r2SCAN+rVV10 run on antipolar Pbca ZrO₂ (001) slab in vacuum (6 cation layers), hkl with respect to a = 10.1 Å, b = 5.3 Å, c = 5.1 Å, bare surfaces, 1 La on Zr sites and 1 interstitial H per 53 Å² supercell, dopants in the first cation layer (remark: this method missed its lab check; includes a lasting rearrangement of the host; includes a rearrangement of a face with the dopants in the middle) finished: segregation energy relative to the film center (negative if favorable) = -2.576 eV per La